| Compound | Space group | Case | Theory | Remark | Result |
|---|---|---|---|---|---|
| C4H5N3Se5 | P-1 | - | r2SCAN0 | - | calculated band gap 2.56 eV |
| Mg3HgZnS5 | R3m | - | PET-MAD-S 1.6 (machine-learned potential) | - | formation energy -1.24 eV per atom |
| trigonal Cl6IrLiRb | P312, No. 149 | at the lattice parameters of CsLiIrCl6 | MVS | - | net magnetic moment 0.11 μB per atom |
| monoclinic F8Ga2Pd | C2/m, No. 12 | under 4 GPa | rev-vdW-DF2 | - | volume 11.2 Å³ per atom |
| Na4Co3IrTe8 | R-3m | - | SevenNet-l3i5 (machine-learned potential) | - | lowest optical phonon at the zone centre (negative if imaginary) -76.74 cm⁻¹ |
| tetragonal Bi4Pt4Ti3 | I-42m, No. 121 | - | GW (G0W0 from HSE06) | - | calculated smallest direct gap 1.427 eV |
| orthorhombic AsBMnO | Pmc21, No. 26 | - | r²SCAN | - | largest spin moment on one atom 3.820 μB |
| monoclinic ordered ZrI0.5Cl0.5Br2 | Cm, No. 8 | ordered Cm structure with 67% unlike-atom pairs | HSE06+D3 | - | energy relative to the Amm2 order 0.161 meV/atom |
| Pt2Co3Si4 | P3m1 | - | WC | doubtful: it includes the strain energy of another functional's geometry | formation energy -0.32 eV per atom |
| Ag2CaBr4 | C2/m | - | GFN1-xTB (tight binding) | - | bulk modulus 27 GPa |
| MnFeCo2Pb2 | Pmc21 | - | LDA | - | calculated band gap 0.00 eV |
| hexagonal NaO2Ta | P63/mmc, No. 194 | - | PBEsol | without LO-TO splitting | highest zone-center phonon frequency 663 cm⁻¹ |